crystal  space group  system  theory  result
tetragonal Co4 Zn1  I4/m, #87  (110) face, 3.9-Å-thick slab  DFT-r2SCAN  density of states within about 0.2 eV of the Fermi level 0.743 states/eV per atom; spin polarisation near the Fermi level -66.90 %; largest spin moment on one atom 2.052 μB
trigonal Au1 Bi1 Pd1 Sn1  P3m1, #156  (11-20) face, 4.3-Å-thick slab  DFT-HSE06  work function 4.03 eV
trigonal Al8 Hf1 Sc3  P3m1, #156  -  r2SCAN+SOC  density of states within about 0.4 eV of the Fermi level 0.479 states/eV per atom
PNO  I212121  Si substituting for P, 1 in 12  DFT-PBEsol  substitution energy 0.05 eV
CoPtNi2  P4/mmm  -  DFT-PBEsol  formation energy -0.05 eV/atom
monoclinic Ge4 Ir3 Pt1  Pm, #6  ruthenium atom occupying an iridium lattice site (Ru_Ir) (site 1 of 3), site fraction 1/12  DFT-r2SCAN  lattice constant a 5.588 Å; lattice constant b 3.566 Å; lattice constant c 6.314 Å; mean distance from the doped site to its 10 nearest neighbours 2.698 Å; change in volume per atom -0.245 %
Ti3WNi2  P4/mmm  (110) surface, 8.7 Å film  DFT-r2SCAN  work function 4.38 eV
tetragonal Ge2 Ni1 Y1 Zn1  I-4m2, #119  (100) face, 8.0-Å-thick slab  HISS  density of states within about 0.2 eV of the Fermi level 0.328 states/eV per atom
tetragonal Au4 In1 Sn3 Sr2  P-4m2, #115  aluminum atom occupying an indium lattice site (Al_In), site fraction 1/4  DFT-r2SCAN  lattice constant a 4.681 Å; lattice constant c 11.29 Å; mean distance from the doped site to its 4 nearest neighbours 2.620 Å; change in volume per atom -0.958 %
monoclinic Ag2 Hg1 Se2 Sn1 Te2  C2, #5  cadmium atom occupying a silver lattice site (Cd_Ag), site fraction 1/8  DFT-r2SCAN  lattice constant a 13.99 Å; lattice constant b 6.328 Å; lattice constant c 6.306 Å; mean distance from the doped site to its 4 nearest neighbours 2.759 Å; change in volume per atom 1.290 %
trigonal Ge1 O6 Pb1 Te1  P312, #149  (11-20) face, 10.2-Å-thick slab  r2SCAN+rVV10  ionization energy 7.45 eV
cubic Br6 Cs2 Mo1  Fm-3m, #225  tellurium atom occupying a bromine lattice site (Te_Br), site fraction 1/24  SevenNet-0 (machine-learned potential)  substitution energy 1.37 eV
tetragonal Ce1 Mn1 Si1  P4/nmm, #129  neutral manganese-site vacancy (V_Mn), periodic cell with 24 atoms  DFT-PBEsol  density of states within about 0.4 eV of the Fermi level 2.262 states/eV per atom
tetragonal Cd3 Pb1 Se4  I-42m, #121  -  DFT-r2SCAN  volume 31.4 Å³/atom
orthorhombic Fe2 Rb1 Te3  C222_1, #20  -  DFT-r2SCAN  lattice constant a 10.31 Å; lattice constant b 12.68 Å; lattice constant c 6.068 Å
delta-tungsten mononitride  -  -  DFT-HSE06  density of states within about 0.4 eV of the Fermi level 0.427 states/eV per atom